Computed values

An O atom (bonded to 1 In and 2 Ga; to 1 In, 2 Ga and 1 Zn without the defect; 3.84 Å from the defect) at interstitial H (charge -1; as a hydroxyl; nearest metals Ga at 2.4 Å, In at 2.6 Å, Ga at 2.7 Å, Ga at 2.9 Å and Zn at 3.1 Å) in amorphous InGaZnO4 (cooled at 3 K/ps) was studied in HSE06 on r2SCAN geometries (remark: such values missed their lab check; a learned potential made the glass; metals trap two of the electrons, and in HSE06 such forms are almost never as stable as charge +1; the sign means little, as η is near 1), where its electric quadrupole coupling constant C_Q of the O-17 nucleus equals 5.01 MHz.